- monoclinic Al3GaS4I4 in Cm, monoclinic: LAK (remark: doubtful: it includes the strain energy of another functional's geometry) mixing energy relative to GaSI and AlSI in the Pmn21 structure 0.166 meV/atom